DFT results

| Formula | Case | Functional | Remark | Recoil energy threshold [eV] | Threshold recoil energy divided by the unrelaxed removal energy |
|---|---|---|---|---|---|
| F/Si(100) at a coverage of 1.7 nm⁻² (substrate initially bare with p(2×2) buckled dimers) | recoil ejection of SiF from the surface, SiF with 3 Si-Si bonds to the surface given a translational kick straight out along the normal, its Si starting 1.51 Å under the highest atom, in a 1.18 nm² cell at 0 K | r²SCAN molecular dynamics | this method missed its lab check on differences between elements' cohesive energies; the threshold for a recoil of one of its atoms alone could be quite different | 7.91 | 1.31 |
| amorphous SiO2 with 2.1 OSiMe3 and 2.1 OH per nm² | recoil ejection of H from the surface, PKA: outermost H with 1 H–C bond to the surface, direction: outward normal, cell: 1.45 nm², temperature: 0 K | r²SCAN molecular dynamics | not checked against measurements; a learned potential made the glass | 4.83 | 1.01 |
| (2×1)-reconstructed Si₀.₅Ge₀.₅(100) surface with one H bonded to each dimer atom and 1.6 HF per nm² added afterward | recoil ejection of SiF2 from the surface, kick along the outward normal to the group SiF2 as a whole, which has 1 Si-Si and 1 Si-Ge bonds to the surface and whose Si lies 1.45 Å below the highest atom, 1.22 nm² cell at 0 K | r²SCAN molecular dynamics | not checked against measurements; the threshold for a recoil of one of its atoms alone could be quite different | 4.78 | 1.37 |